Simulation summary

1. 4H-carborundum [P6<sub>3</sub>mc, hexagonal], pair made of chlorine at the carbon position and phosphorus at the silicon position, 4H polytype, charge 0, Cs symmetry, local vibrational mode: the 2nd highest of 3, mostly of atoms other than the defect's P, in a phonon gap: r2SCAN (remark: its lab check passed, but had no case like this) harmonic frequency 670 cm^-1, harmonic wavenumber for ¹²C → ¹³C isotopic substitution at a site 1.81 Å from the P atom of the defect 652 cm^-1
2. sinoite (disilicon dinitride oxide), fluorine at the oxygen position, spin-polarized, total moment 1 μB at charge state 0 and 0 μB at charge state -1, not the lowest-energy structure but a metastable one at charge state -1: DD-r²SCAN (remark: one charge is never the lowest (negative U)) mass-weighted lattice relaxation ΔQ between the 0 and -1 charge states 2.53 amu^½ Å, largest atom displacement on changing charge state, 0/-1 0.40 angstrom
3. anatase (titanium(IV) oxide), pair made of nitrogen at the oxygen position and yttrium at the titanium position, charge -1, spin 1/2, about C2v symmetry, nucleus: Y with 5 O at 2.12 to 2.24 Å and 1 N at 2.34 Å, part of the defect, 2.34 Å from the atom with the most spin: PBEsol on HSE06 geometries (remark: this charge is never the stable one; the isotropic part lacks core polarization) ⁸⁹Y isotropic hyperfine coupling constant 1.95 MHz, ⁸⁹Y dipolar hyperfine coupling constant T (A∥ = A<sub>iso</sub> + 2T) -0.69 MHz
4. α-aluminum(III) oxide, pair made of zirconium at the aluminum position and interstitial hydrogen, charge +1, spin 1/2, about C1 symmetry, nucleus: O with 4 Al at 1.88 to 2.00 Å and 1 H at 2.12 Å, 2.12 Å from the atom with the most spin: DD-PBE0 on HSE06 geometries (remark: this charge is never the stable one) ¹⁷O hyperfine coupling (A<sub>xx</sub> + A<sub>yy</sub> + A<sub>zz</sub>)/3 -18.9 MHz, ¹⁷O dipolar hyperfine coupling T (A∥ = a<sub>iso</sub> + 2T) -6.14 MHz, electric quadrupole interaction constant eQV_zz/h of O-17 2.24 MHz, N↑ − N↓ in the atom's Voronoi cell 0.032 electrons
5. (001)-oriented polar orthorhombic HfO<sub>2</sub> (space group Pca2_1) between short-circuited titanium-terminated TiN(111) electrodes, 8 cation planes thick, rock-salt TiN strained to fit the film, abrupt single-domain model, polarization counted from cubic fluorite, with 1/2 F added for each outermost cation at its top interface, polarized away from the top interface, planes counted from the interface that the polarization points away from: r²SCAN+rVV10 (remark: not checked against measurements) average Bader charge of the cations in cation plane 7 2.64 e, average Bader charge of the cations in cation plane 8 1.89 e
6. O-vacancy defect near the SiO<sub>2</sub>/Si<sub>0.25</sub>Ge<sub>0.75</sub>(001) interface, Si<sub>0.25</sub>Ge<sub>0.75</sub> strain-free, 0.0 Å from interface 1 in a-SiO<sub>2</sub>, coordinated by 2 Si: TASK (remark: one site in one model; the same calculation in HSE06 missed its lab check) disproportionation energy U_eff for 2 D^q → D^(q+1) + D^(q−1), q = -1 -2.34 eV
7. the reactant complex of the gas-phase abstraction Nb(CH3O)5 + Cl → Nb(CH3O)4(HCHO) + HCl, doublet: PBE0-D3(BJ)//ωB97X-D3(BJ) (remark: not checked against measurements) enthalpy change from the free reactants at 298 K -93.8 kJ/mol
8. isolated slab with 6 metal-atom layers built from bulk ferroelectric Pca21 ZrO<sub>2</sub> in the (100) orientation, 2 Lu_Zr (top cation layer) + 1 V_O per 1×2 cell, cell area 51 Å², clean slab, polar axis ∥ [001]: r²SCAN on r²SCAN+rVV10 geometries (remark: not checked against measurements; the doped film is only metastable) E<sub>sol</sub>, Lu from bixbyite Lu<sub>2</sub>O<sub>3</sub>, monoclinic ZrO<sub>2</sub> given off 0.337 eV per Lu, doping-induced change in the vacuum level difference (dopant-side surface minus opposite surface) -0.55 eV
9. bare Ir(111), ordered monolayer of the carboxylic acid C12H25NO2 (R-COOH → RCOO* + ½ H2, R = 11-aminoundecyl), 4.49 molecules per nm², 2 per cell: rev-vdW-DF2 (remark: this kind of calculation missed its lab check) monolayer thickness d between the uppermost atoms of the uncoated substrate and of the molecules, neglecting H 14.7 angstrom
10. protolytic equilibrium [TiO(H<sub>3</sub>SiO<sub>4</sub>)<sub>2</sub>(H<sub>2</sub>O)<sub>3</sub>] ⇌ [Ti(H<sub>3</sub>SiO<sub>4</sub>)<sub>2</sub>(OH)<sub>3</sub>(H<sub>2</sub>O)]⁻ + H⁺ in aqueous medium, ligand, in any protonation state: silicate: ωB97M-V/SMD//B3LYP-D4 with no outer waters and a literature proton hydration energy (remark: this method missed its lab check; the method's mean absolute error on like measurements is 4.1 log units) −log₁₀ K<sub>a</sub> (T = 25 °C) 3.9, standard molar Gibbs energy of reaction at 25 °C 22.0 kJ/mol
11. a-GeSe, reaction Ge-Ge + H2 → Ge-H + H-Ge of one molecule with one Ge-Ge bond, one site selected for a low-lying transition state, d(Ge–Ge) = 2.7 Å, attacked Ge with 3 Se and 1 Ge neighbors, leaving Ge with 2 Se and 2 Ge, ∠ at the latter = 101°, 113° and 127° from this bond: r²SCAN+rVV10 (remark: barely checked against measurements; a learned potential made the glass; other bonds change too; probably about 0.2 eV too low, to judge by coupled cluster on molecules) transition-state energy relative to the gas-phase molecule and pristine glass 0.86 eV, activation barrier ΔE‡ referenced to the molecule's most stable precursor state at the bond 0.41 eV
12. Ru(0001), with a quarter layer of O in hcp hollows (2×2), F atom (bonded to S; one of 2 alike) of intact adsorbed SF4, coverage 0.99 per nm²: PBEsol ΔSCF on r²SCAN+rVV10 geometries (remark: its lab check passed, but had no case like this; at best metastable, as a reacted form is lower; a bond of the surface opens) F 1s core-level binding energy relative to E<sub>F</sub> (calibrated against one experimental peak) 684.82 eV